Relaxed structures from a DFT study of a Si dangling bond (backed by three C) near the interface of nitrided SiO2 on the polar faces of 4H-SiC

They can include metastable forms and reference structures, such as a clean host or a free molecule. Learned potentials proposed many of the starting structures, and made any amorphous part.

A reaction's end (C83ClH2N13O62Si122), relaxed in r2SCAN:
283
Lattice="11.0972 0 0 -0.4268 11.089 0 -0.4669 -0.38 26.8402" pbc="T T T"
C 7.985 0.703 0.546
C 2.027 2.059 0.713
C 3.287 7.289 0.695
C 0.209 7.948 0.685
C 10.13 2.939 0.796
C 6.341 6.516 0.755
N 5.004 1.378 0.923
C 1.216 5.059 0.864
N 8.374 8.787 0.886
N 5.405 9.567 0.866
N 2.449 10.25 0.941
N 10.543 10.972 0.897
N 7.094 3.609 0.97
N 4.192 4.285 0.972
N 9.25 5.825 1.005
Si 9.728 1.136 1.308
Si 5.027 7.854 1.28
Si 1.994 8.552 1.331
Si 10.045 9.289 1.293
Si 7.103 10.008 1.254
Si 1.576 0.325 1.36
Si 6.68 1.903 1.351
Si 3.757 2.589 1.361
Si 0.764 3.332 1.424
Si 8.777 4.136 1.429
Si 5.841 4.778 1.435
Si 2.944 5.516 1.426
Si 8.049 7.077 1.403
Si 4.138 10.759 1.36
Si -0.159 6.25 1.465
C 1.576 0.38 3.249
C 9.682 1.135 3.213
C 6.708 1.858 3.242
C 4.992 7.774 3.197
C 1.991 8.498 3.229
C 10.124 9.24 3.208
C 7.127 10.03 3.184
C 4.14 10.735 3.248
C 3.711 2.593 3.258
C 0.744 3.335 3.291
C 8.83 4.089 3.297
C 5.854 4.83 3.301
C 2.881 5.565 3.294
C -0.121 6.289 3.316
C 7.979 7.058 3.278
Si 8.836 10.488 3.844
Si 6.275 0.142 3.876
Si 3.285 0.871 3.89
Si 0.298 1.606 3.883
Si 8.405 2.354 3.888
Si 5.424 3.091 3.897
Si 2.452 3.83 3.911
Si 10.545 4.562 3.92
Si 7.555 5.33 3.92
Si 4.582 6.064 3.903
Si 1.589 6.788 3.906
Si 9.688 7.54 3.904
Si 6.698 8.299 3.858
Si 3.708 9.007 3.862
Si 0.72 9.74 3.872
C 6.273 0.14 5.779
C 3.287 0.875 5.785
C 0.297 1.609 5.776
C 8.409 2.353 5.782
C 5.429 3.096 5.787
C 2.444 3.836 5.795
C 10.546 4.571 5.8
C 7.554 5.327 5.801
C 4.577 6.066 5.791
C 1.584 6.793 5.797
C 9.685 7.539 5.791
C 6.692 8.285 5.768
C 3.708 9.006 5.771
C 0.723 9.739 5.771
C 8.833 10.482 5.752
Si 1.578 0.373 6.395
Si 9.687 1.112 6.391
Si 6.704 1.862 6.412
Si 3.724 2.603 6.408
Si 0.732 3.337 6.405
Si 8.83 4.087 6.404
Si 5.848 4.826 6.418
Si 2.873 5.565 6.412
Si -0.132 6.306 6.408
Si 7.976 7.052 6.415
Si 4.991 7.787 6.413
Si 2.004 8.516 6.418
Si 10.114 9.261 6.408
Si 7.125 10.001 6.402
Si 4.138 10.732 6.408
C 1.579 0.369 8.277
C 9.686 1.109 8.271
C 6.702 1.867 8.303
C 3.728 2.608 8.288
C 0.732 3.341 8.287
C 8.823 4.094 8.279
C 5.843 4.826 8.308
C 2.873 5.566 8.291
C -0.138 6.313 8.287
C 7.976 7.049 8.309
C 4.988 7.782 8.307
C 2 8.516 8.317
C 10.114 9.264 8.303
C 7.123 9.999 8.298
C 4.135 10.732 8.306
Si -0.121 -0.101 8.933
Si 7.982 0.634 8.93
Si 4.993 1.371 8.936
Si 2.03 2.083 8.886
Si 10.089 2.843 8.865
Si 7.126 3.598 8.934
Si 4.14 4.332 8.946
Si 1.159 5.099 8.889
Si 9.262 5.811 8.933
Si 6.268 6.551 8.941
Si 0.286 8.027 8.949
Si 8.407 8.776 8.938
Si 5.415 9.501 8.941
Si 3.281 7.284 8.95
Si 2.425 10.24 8.951
C 2.039 2.074 10.749
C 10.081 2.842 10.715
C -0.115 -0.092 10.841
C 7.983 0.641 10.829
C 4.988 1.373 10.832
C 7.132 3.605 10.829
C 1.158 5.112 10.751
C 9.264 5.809 10.84
C 6.269 6.551 10.839
C 8.408 8.784 10.835
C 5.408 9.491 10.842
C 4.141 4.335 10.857
C 3.269 7.276 10.857
C 0.272 8.024 10.859
C 2.418 10.235 10.864
Si 0.727 3.34 11.154
Si 9.704 1.151 11.437
Si 6.695 1.881 11.442
Si 8.86 4.07 11.439
Si 7.981 7.055 11.445
Si 7.114 10.009 11.45
Si 1.584 0.4 11.504
Si 3.699 2.606 11.464
Si 5.86 4.828 11.483
Si 2.837 5.547 11.49
Si -0.126 6.283 11.492
Si 4.973 7.757 11.481
Si 1.976 8.502 11.487
Si 10.112 9.286 11.481
Si 4.134 10.735 11.462
C 0.729 3.334 12.879
C 9.72 1.179 13.335
C 6.68 1.894 13.311
C 7.982 7.071 13.325
C 7.104 10.019 13.341
C 3.683 2.618 13.374
C 8.897 4.057 13.356
C 5.9 4.84 13.402
C 2.817 5.511 13.429
C -0.133 6.259 13.448
C 4.952 7.73 13.4
C 1.957 8.494 13.371
C 10.103 9.316 13.395
C 4.132 10.723 13.353
C 1.586 0.422 13.498
Si 0.353 1.845 13.903
Si 8.402 2.368 13.932
Si 2.208 3.742 13.895
Si -0.378 4.388 13.906
Si 7.659 5.332 13.941
Si 6.668 8.282 13.93
Si 3.67 8.998 13.928
Si 6.248 0.174 13.952
Si 3.328 0.896 14.014
Si 5.416 3.135 13.996
Si 9.673 7.587 13.974
Si 8.802 10.564 13.951
Si 4.542 5.967 14.062
Si 1.564 6.743 14.09
Si 0.708 9.751 14.08
C 0.731 3.302 15.2
O 3.456 8.982 15.547
O 3.634 0.978 15.639
O 8.388 2.207 15.574
O 7.986 5.425 15.55
O 8.563 10.764 15.584
N 6.3 0.439 15.691
O 4.525 5.672 15.701
N 9.528 7.749 15.689
N 5.368 3.113 15.757
N 0.719 9.44 15.83
N 1.645 6.815 15.87
Cl 6.485 8.346 15.975
Si 7.921 0.768 16.203
Si 5.054 1.476 16.302
H 0.715 3.276 16.288
Si 2.123 8.464 16.304
Si 9.019 6.287 16.451
Si 5.006 4.501 16.74
O 10.403 5.427 16.701
Si -0.626 8.767 16.715
Si 0.637 6.26 17.188
O 6.133 5.164 17.712
O 0.046 7.684 17.74
O 7.912 0.862 17.784
O 3.917 3.936 17.847
O 8.298 6.677 17.815
O 2.588 8.474 17.83
O 9.734 9.666 17.845
O 4.909 1.522 17.92
O 1.188 5.659 18.614
Si 6.916 6.298 18.553
O 0.337 0.599 18.797
Si 4.008 2.596 18.771
O 6.021 7.633 18.756
O 2.53 1.992 19.004
Si 10.031 10.457 19.22
Si 7.643 0.382 19.296
Si 2.496 8.855 19.383
O 6.075 10.309 19.357
O 2.136 10.429 19.465
Si 1.744 0.732 19.595
O 9.046 -0.198 19.809
Si 5.574 8.806 19.776
O 7.449 5.735 19.963
Si 0.704 6.371 20.033
O 3.982 8.735 19.992
O 10.163 6.198 20.134
O 1.454 7.831 20.103
O 7.419 1.732 20.155
O 4.655 2.821 20.227
O -0.366 9.789 20.561
Si 8.831 5.498 20.776
O 8.966 3.873 20.913
O 1.375 0.874 21.182
O 6.231 8.417 21.193
Si 7.939 2.695 21.365
O 1.217 5.643 21.394
Si 5.146 2.614 21.75
Si 0.207 10.657 21.834
O 6.57 3.372 21.932
O 5.443 1.065 22.153
O 8.585 6.152 22.225
O 7.593 10.411 22.164
O 8.67 1.812 22.514
Si 6.609 9.195 22.538
O 10.524 -0.009 22.797
O 3.998 3.114 22.758
O 1.28 9.901 22.789
Si 8.973 0.302 23.014
Si 1.306 5.776 22.997
O 5.313 9.808 23.278
O 2.355 6.92 23.443
Si 5.282 0.241 23.538
Si 7.738 6.609 23.502
O 7.348 8.165 23.494
O 1.843 4.369 23.554
O 6.403 5.705 23.664
O -0.088 6.12 23.73
O 3.72 0.232 23.868
Si 3.196 3.656 24.042
Si 2.042 10.356 24.153
O 8.612 -0.006 24.58
O 4.596 7.316 24.695
O 6.137 0.88 24.779
O 4.209 4.676 24.785
Si 5.304 5.86 24.828
O 8.643 6.516 24.818
Si 2.999 7.524 24.789
O 2.582 9.06 24.929
O 1.508 0.126 25.121
O 2.655 2.528 25.071
Si 10.137 6.043 25.092
O -0.051 2.149 25.204
O 8.275 2.362 25.344
Si 7.598 0.864 25.514
O 9.996 4.461 25.46
Si 1.427 1.647 25.677
Si 9.739 2.905 25.817
O 2.53 6.702 26.117
O -0.281 7.142 26.115
O 6.138 5.863 26.206
H 0.795 4.684 26.615

A reaction's end (C83ClH4N13O62Si122), relaxed in HSE06:
285
Lattice="11.0972 0 0 -0.4268 11.089 0 -0.4669 -0.38 26.8402" pbc="T T T"
C 7.991 0.708 0.562
C 2.037 2.059 0.724
C 3.292 7.293 0.696
C 0.208 7.941 0.672
C 10.14 2.937 0.814
C 6.34 6.517 0.755
N 5.008 1.377 0.942
C 1.222 5.058 0.88
N 8.374 8.787 0.898
N 5.406 9.568 0.882
N 10.546 10.97 0.91
N 7.098 3.608 0.984
N 4.196 4.284 0.988
N 9.249 5.822 1.016
N 2.451 10.248 0.953
Si 9.733 1.134 1.322
Si 5.029 7.856 1.293
Si 1.992 8.549 1.335
Si 10.047 9.286 1.298
Si 7.104 10.01 1.265
Si 1.579 0.323 1.369
Si 6.682 1.904 1.365
Si 3.763 2.589 1.377
Si 0.773 3.331 1.438
Si 8.779 4.135 1.439
Si 5.844 4.778 1.444
Si 2.95 5.518 1.436
Si 8.048 7.077 1.41
Si 4.139 10.759 1.375
Si -0.159 6.248 1.47
C 9.682 1.135 3.221
C 4.99 7.776 3.204
C 1.987 8.498 3.23
C 10.123 9.239 3.21
C 7.126 10.032 3.19
C 1.575 0.38 3.255
C 6.707 1.859 3.251
C 3.711 2.594 3.268
C 0.746 3.335 3.301
C 8.829 4.089 3.304
C 5.854 4.831 3.308
C 2.881 5.567 3.301
C -0.123 6.29 3.319
C 7.975 7.059 3.282
C 4.138 10.735 3.258
Si 8.834 10.488 3.845
Si 6.272 0.143 3.881
Si 3.283 0.872 3.895
Si 0.297 1.606 3.888
Si 8.404 2.354 3.892
Si 5.423 3.092 3.902
Si 2.451 3.832 3.916
Si 10.544 4.562 3.921
Si 7.554 5.33 3.922
Si 4.58 6.066 3.908
Si 1.587 6.789 3.907
Si 9.685 7.54 3.904
Si 6.695 8.301 3.861
Si 3.704 9.008 3.865
Si 0.717 9.74 3.872
C 8.827 10.483 5.749
C 6.266 0.141 5.779
C 3.28 0.877 5.786
C 0.291 1.61 5.776
C 8.403 2.353 5.781
C 5.423 3.097 5.787
C 2.439 3.838 5.796
C 10.54 4.572 5.798
C 7.548 5.328 5.799
C 4.572 6.067 5.791
C 1.579 6.794 5.794
C 9.679 7.541 5.787
C 6.685 8.286 5.766
C 3.701 9.007 5.769
C 0.717 9.739 5.768
Si 1.571 0.373 6.391
Si 9.68 1.112 6.386
Si 6.697 1.863 6.41
Si 3.718 2.604 6.405
Si 0.726 3.339 6.402
Si 8.823 4.087 6.397
Si 5.842 4.828 6.414
Si 2.867 5.567 6.408
Si -0.138 6.307 6.399
Si 7.969 7.054 6.409
Si 4.984 7.789 6.409
Si 1.997 8.517 6.413
Si 10.107 9.262 6.401
Si 7.118 10.003 6.397
Si 4.131 10.733 6.405
C 1.568 0.37 8.269
C 9.675 1.109 8.264
C 6.692 1.869 8.297
C 3.719 2.61 8.282
C 0.721 3.342 8.282
C 8.813 4.093 8.267
C 5.833 4.827 8.3
C 2.864 5.568 8.284
C -0.147 6.314 8.273
C 7.966 7.05 8.3
C 4.976 7.785 8.299
C 1.989 8.517 8.31
C 10.103 9.267 8.292
C 7.111 10.001 8.29
C 4.124 10.733 8.3
Si -0.133 -0.099 8.923
Si 7.971 0.636 8.922
Si 4.982 1.373 8.927
Si 2.019 2.084 8.875
Si 10.076 2.842 8.854
Si 7.116 3.6 8.923
Si 4.128 4.334 8.937
Si 1.149 5.103 8.877
Si 9.254 5.808 8.914
Si 6.255 6.553 8.929
Si 3.271 7.285 8.943
Si 0.272 8.027 8.933
Si 8.395 8.78 8.922
Si 5.404 9.502 8.933
Si 2.413 10.242 8.94
C 2.025 2.075 10.734
C 10.064 2.841 10.702
C 1.146 5.117 10.738
C -0.131 -0.089 10.828
C 7.968 0.644 10.817
C 4.974 1.377 10.821
C 7.118 3.61 10.815
C 4.126 4.338 10.844
C 9.255 5.802 10.81
C 6.252 6.555 10.822
C 3.255 7.279 10.847
C 0.249 8.024 10.835
C 8.39 8.788 10.812
C 5.391 9.494 10.832
C 2.401 10.238 10.848
Si 0.712 3.342 11.128
Si 9.687 1.152 11.427
Si 6.682 1.887 11.425
Si 3.683 2.609 11.446
Si 8.846 4.069 11.425
Si 7.974 7.05 11.401
Si 7.096 10.01 11.436
Si 4.117 10.738 11.444
Si 1.568 0.403 11.488
Si 5.843 4.834 11.463
Si 2.824 5.55 11.479
Si -0.144 6.284 11.47
Si 4.96 7.761 11.475
Si 1.95 8.502 11.457
Si 10.089 9.288 11.456
C 0.71 3.338 12.852
C 9.701 1.18 13.328
C 6.665 1.906 13.293
C 8.88 4.056 13.346
C 7.984 7.055 13.252
C 1.916 8.493 13.33
C 7.08 10.022 13.322
C 4.109 10.726 13.334
C 3.662 2.624 13.352
C 5.878 4.849 13.377
C 2.8 5.514 13.422
C -0.156 6.259 13.424
C 4.935 7.737 13.401
C 10.072 9.32 13.363
C 1.565 0.427 13.476
Si 6.23 0.185 13.922
Si 0.334 1.851 13.877
Si 8.386 2.367 13.931
Si 2.185 3.746 13.868
Si -0.397 4.392 13.879
Si 7.641 5.341 13.9
Si 9.646 7.588 13.936
Si 6.69 8.258 13.91
Si 3.627 8.997 13.883
Si 8.77 10.564 13.933
Si 3.308 0.901 13.99
Si 5.394 3.146 13.967
Si 4.527 5.979 14.044
Si 0.671 9.755 14.041
Si 1.534 6.747 14.062
C 0.711 3.31 15.165
H 6.807 8.169 15.363
O 7.923 5.466 15.515
O 3.33 8.968 15.48
N 6.284 0.499 15.646
O 3.617 0.993 15.612
O 8.387 2.198 15.579
O 8.512 10.745 15.569
N 5.331 3.143 15.728
O 4.542 5.724 15.701
N 9.455 7.78 15.651
N 1.577 6.818 15.844
N 0.642 9.453 15.79
Si 7.896 0.765 16.201
Si 5.028 1.509 16.269
H 0.696 3.282 16.253
Si 2.018 8.471 16.271
Si 8.95 6.327 16.419
Si 4.995 4.517 16.726
O 10.323 5.452 16.689
Si 10.403 8.789 16.685
H 5.025 8.007 16.975
Cl 5.48 9.197 17.077
Si 0.568 6.274 17.161
O 6.122 5.173 17.694
O -0.014 7.701 17.7
O 7.834 0.765 17.789
O 8.201 6.771 17.752
O 2.508 8.51 17.789
O 9.719 9.695 17.842
O 4.903 1.542 17.888
O 3.926 3.95 17.851
O 1.158 5.677 18.572
Si 6.954 6.211 18.602
O 0.396 0.592 18.759
Si 4.03 2.608 18.772
O 2.556 2.008 19.025
O 6.084 7.457 19.091
Si 10.07 10.48 19.208
Si 7.678 0.376 19.348
Si 2.495 8.867 19.351
O 2.17 10.443 19.486
Si 1.773 0.741 19.599
O 6.177 10.275 19.602
O 9.125 -0.108 19.821
O 7.609 5.461 19.85
O 3.98 8.716 19.928
Si 5.585 8.769 19.901
Si 0.734 6.368 20.018
O 1.458 7.835 20.067
O 7.471 1.764 20.151
O 4.695 2.802 20.225
O 10.207 6.165 20.162
O -0.335 9.806 20.55
Si 8.905 5.424 20.804
O 9.083 3.824 21.074
O 1.365 0.895 21.173
Si 7.98 2.674 21.405
O 1.276 5.657 21.375
O 6.05 8.402 21.396
Si 5.184 2.612 21.753
Si 0.218 10.672 21.832
O 6.606 3.371 21.93
O 5.484 1.073 22.193
O 8.527 6.196 22.164
O 7.653 10.314 22.186
O 8.64 1.745 22.548
Si 6.606 9.189 22.66
O 10.539 -0.023 22.814
O 4.034 3.117 22.756
O 1.308 9.938 22.782
Si 8.982 0.248 23.037
Si 1.333 5.77 22.982
O 1.874 4.361 23.519
Si 7.738 6.588 23.499
O 2.353 6.923 23.456
O 5.4 9.88 23.465
Si 5.311 0.3 23.607
O 7.357 8.14 23.586
O 6.408 5.683 23.673
O -0.069 6.09 23.715
O 3.741 0.255 23.883
Si 3.216 3.652 24.032
Si 2.066 10.373 24.152
O 8.582 -0.023 24.598
O 4.6 7.308 24.675
O 6.135 0.986 24.837
O 4.212 4.675 24.788
Si 5.306 5.856 24.83
O 8.668 6.439 24.786
Si 3.01 7.531 24.789
O 2.602 9.068 24.911
O 1.536 0.129 25.132
O 2.662 2.537 25.066
Si 10.168 6.022 25.087
O -0.031 2.138 25.222
O 8.315 2.364 25.358
Si 7.608 0.887 25.537
O 10.052 4.451 25.488
Si 1.449 1.648 25.687
Si 9.771 2.9 25.838
O 2.551 6.729 26.131
O -0.288 7.136 26.117
O 6.118 5.877 26.218
H 0.799 4.678 26.632

A reaction's end (C83ClH4N13O62Si122), relaxed in HSE06:
285
Lattice="11.0972 0 0 -0.4268 11.089 0 -0.4669 -0.38 26.8402" pbc="T T T"
C 7.989 0.704 0.562
C 2.032 2.064 0.727
C 3.289 7.295 0.703
C 0.204 7.948 0.688
C 10.131 2.941 0.816
C 6.339 6.522 0.76
N 5.007 1.382 0.945
C 1.215 5.064 0.881
N 8.373 8.792 0.907
N 5.406 9.571 0.888
N 10.545 10.974 0.916
N 7.096 3.612 0.989
N 4.194 4.289 0.993
N 9.248 5.829 1.025
N 2.451 10.254 0.96
Si 9.731 1.137 1.325
Si 5.027 7.859 1.3
Si 1.992 8.554 1.343
Si 10.046 9.292 1.31
Si 7.103 10.012 1.273
Si 1.578 0.328 1.375
Si 6.682 1.907 1.368
Si 3.761 2.594 1.38
Si 0.767 3.336 1.439
Si 8.776 4.141 1.447
Si 5.843 4.783 1.45
Si 2.946 5.522 1.441
Si 8.047 7.082 1.418
Si 4.139 10.763 1.381
Si -0.161 6.254 1.48
C 9.683 1.139 3.225
C 4.992 7.78 3.211
C 1.991 8.503 3.239
C 10.125 9.244 3.22
C 7.128 10.036 3.197
C 1.578 0.385 3.261
C 6.71 1.863 3.255
C 3.713 2.598 3.272
C 0.746 3.34 3.303
C 8.831 4.094 3.311
C 5.856 4.836 3.313
C 2.882 5.572 3.306
C -0.121 6.295 3.329
C 7.977 7.064 3.29
C 4.141 10.74 3.264
Si 6.276 0.147 3.888
Si 3.286 0.876 3.901
Si 0.3 1.611 3.892
Si 8.407 2.36 3.897
Si 5.426 3.097 3.906
Si 2.454 3.837 3.92
Si 10.547 4.568 3.929
Si 7.556 5.336 3.929
Si 4.583 6.071 3.914
Si 1.59 6.794 3.916
Si 9.688 7.545 3.913
Si 6.697 8.305 3.869
Si 3.708 9.012 3.873
Si 0.721 9.745 3.881
Si 8.837 10.492 3.853
C 6.274 0.146 5.786
C 3.289 0.882 5.792
C 0.299 1.615 5.779
C 8.411 2.36 5.787
C 5.431 3.104 5.792
C 2.447 3.844 5.8
C 10.547 4.578 5.805
C 7.555 5.335 5.807
C 4.579 6.074 5.797
C 1.585 6.8 5.803
C 9.684 7.546 5.796
C 6.692 8.292 5.775
C 3.709 9.012 5.778
C 0.725 9.744 5.776
C 8.834 10.487 5.756
Si 1.58 0.378 6.397
Si 9.689 1.117 6.389
Si 6.705 1.87 6.414
Si 3.727 2.61 6.41
Si 0.736 3.344 6.404
Si 8.831 4.095 6.405
Si 5.849 4.835 6.421
Si 2.875 5.573 6.415
Si -0.131 6.314 6.409
Si 7.975 7.06 6.419
Si 4.992 7.794 6.42
Si 2.005 8.522 6.423
Si 10.115 9.267 6.411
Si 7.127 10.007 6.407
Si 4.139 10.738 6.413
C 1.582 0.375 8.275
C 9.688 1.114 8.264
C 6.702 1.876 8.3
C 3.732 2.616 8.286
C 0.736 3.348 8.281
C 8.824 4.104 8.275
C 5.844 4.836 8.308
C 2.876 5.575 8.292
C -0.138 6.323 8.283
C 7.975 7.058 8.311
C 4.99 7.789 8.311
C 2.003 8.523 8.319
C 10.116 9.271 8.303
C 7.124 10.006 8.3
C 4.137 10.738 8.309
Si 10.092 2.849 8.847
Si -0.119 -0.095 8.928
Si 7.984 0.645 8.921
Si 4.994 1.379 8.933
Si 2.034 2.089 8.878
Si 7.125 3.607 8.926
Si 4.142 4.34 8.945
Si 1.159 5.109 8.878
Si 9.262 5.822 8.929
Si 6.269 6.559 8.947
Si 0.289 8.035 8.948
Si 8.41 8.784 8.938
Si 5.417 9.507 8.944
Si 3.285 7.293 8.954
Si 2.427 10.248 8.951
C 2.045 2.079 10.736
C 10.086 2.849 10.688
C 1.157 5.124 10.733
C -0.112 -0.086 10.832
C 7.986 0.656 10.812
C 4.989 1.381 10.825
C 7.13 3.616 10.815
C 9.262 5.823 10.832
C 6.269 6.559 10.848
C 8.41 8.793 10.833
C 5.411 9.497 10.845
C 4.142 4.344 10.853
C 3.275 7.287 10.86
C 0.275 8.033 10.855
C 2.42 10.244 10.86
Si 0.73 3.348 11.123
Si 9.708 1.163 11.415
Si 6.696 1.894 11.425
Si 8.864 4.074 11.402
Si 7.98 7.067 11.449
Si 7.119 10.027 11.432
Si 1.587 0.409 11.496
Si 3.7 2.615 11.456
Si 5.86 4.834 11.485
Si 2.833 5.556 11.475
Si -0.125 6.291 11.48
Si 4.979 7.764 11.497
Si 1.979 8.512 11.483
Si 10.114 9.294 11.475
Si 4.137 10.743 11.455
C 0.735 3.341 12.844
C 9.728 1.195 13.304
C 6.682 1.911 13.29
C 8.911 4.053 13.289
C 7.979 7.088 13.342
C 7.114 10.049 13.31
C 4.136 10.733 13.343
C 3.682 2.629 13.365
C 5.904 4.841 13.411
C 2.801 5.519 13.392
C -0.134 6.266 13.43
C 4.96 7.734 13.437
C 1.959 8.504 13.367
C 10.104 9.325 13.389
C 1.586 0.431 13.483
Si 6.254 0.198 13.929
Si 0.355 1.858 13.871
Si 8.408 2.381 13.895
Si 2.201 3.755 13.866
Si -0.38 4.391 13.864
Si 7.698 5.322 13.911
Si 6.68 8.334 13.938
Si 3.672 9.01 13.927
Si 8.811 10.591 13.927
Si 3.329 0.905 13.999
Si 5.414 3.137 13.993
Si 9.682 7.591 13.968
Si 4.511 5.944 14.069
Si 1.562 6.752 14.076
Si 0.709 9.761 14.069
C 0.72 3.313 15.157
O 8.394 2.247 15.537
O 8.211 5.299 15.481
H 6.43 6.106 15.513
O 3.459 8.999 15.544
O 3.634 0.975 15.621
O 8.594 10.829 15.553
N 6.312 0.487 15.658
O 4.268 5.531 15.679
H 6.109 6.749 15.672
N 9.564 7.724 15.685
N 5.354 3.108 15.755
N 0.722 9.452 15.817
N 1.647 6.834 15.854
Cl 6.574 8.726 15.977
Si 7.932 0.812 16.169
H 0.696 3.288 16.243
Si 5.048 1.477 16.285
Si 2.122 8.477 16.286
Si 9.096 6.245 16.436
Si 4.909 4.463 16.737
Si -0.607 8.76 16.706
O 10.47 5.415 16.759
Si 0.686 6.277 17.201
O 6.044 5.184 17.667
O 8.244 6.64 17.718
O 0.07 7.692 17.74
O 7.916 0.884 17.753
O 2.582 8.472 17.814
O 9.751 9.655 17.832
O 4.895 1.499 17.903
O 3.875 3.889 17.872
Si 6.889 6.281 18.503
O 1.238 5.681 18.627
O 6.026 7.63 18.732
O 0.312 0.596 18.807
Si 3.991 2.546 18.776
O 2.512 1.958 18.998
Si 10.018 10.443 19.214
Si 7.634 0.375 19.251
O 6.063 10.307 19.299
Si 2.49 8.847 19.366
O 2.11 10.412 19.455
Si 1.721 0.711 19.596
Si 5.571 8.81 19.74
O 9.016 -0.238 19.769
O 7.462 5.712 19.895
Si 0.712 6.372 20.036
O 3.981 8.735 19.959
O 7.418 1.71 20.133
O 10.171 6.176 20.113
O 1.453 7.836 20.104
O 4.633 2.758 20.233
O -0.387 9.795 20.57
Si 8.828 5.475 20.735
O 8.958 3.851 20.873
O 1.371 0.864 21.181
O 6.221 8.447 21.163
Si 7.932 2.679 21.336
O 1.209 5.658 21.405
Si 5.145 2.594 21.751
Si 0.194 10.66 21.839
O 6.564 3.364 21.892
O 5.458 1.06 22.181
O 8.562 6.114 22.188
O 7.612 10.403 22.16
O 8.652 1.811 22.5
Si 6.617 9.195 22.517
O 10.519 0.014 22.8
O 4.011 3.109 22.764
O 1.263 9.912 22.802
Si 8.967 0.309 23.012
Si 1.307 5.771 23.007
O 5.341 9.806 23.286
O 7.356 8.141 23.443
O 1.858 4.362 23.536
Si 7.741 6.588 23.474
O 2.346 6.915 23.463
Si 5.294 0.228 23.558
O 6.405 5.696 23.676
O -0.081 6.099 23.753
O 3.731 0.208 23.874
Si 3.204 3.655 24.04
Si 2.038 10.357 24.16
O 8.605 0 24.576
O 4.59 7.313 24.684
O 6.138 0.867 24.804
O 4.21 4.678 24.784
Si 5.302 5.864 24.833
O 8.651 6.513 24.786
Si 2.997 7.524 24.798
O 2.565 9.055 24.931
O 1.519 0.139 25.13
O 2.657 2.536 25.074
Si 10.133 6.04 25.106
O -0.043 2.164 25.228
O 8.284 2.355 25.362
Si 7.603 0.861 25.528
O 9.985 4.465 25.489
Si 1.435 1.657 25.69
Si 9.742 2.906 25.839
O 2.548 6.718 26.14
O -0.301 7.139 26.137
O 6.115 5.881 26.221
H 0.79 4.689 26.632
